Computed values

With PBEsol ΔSCF on r²SCAN+rVV10 geometries, we obtain for an N atom (in C6H17N3Zr; bonded to 2 C and Zr; one of 2 alike) of the adsorbed product of the step O-Zr(NMe2)3* + O → O-Zr(NMe2)2(NMeCH2)* + OH (earlier: Zr(NMe2)4 binds at O-H and loses NMe2 as HNMe2) on (101) face of alpha-cristobalite SiO2 carrying 4.9 hydroxyls per square nanometre as single silanols (coverage 0.61 per nm²) (remark: not checked against measurements; the product may have lower forms) a ΔE_b(N 1s) vs. gas-phase Zr[N(CH3)2]4 (N bonded to 2 C and Zr) of -0.14 eV.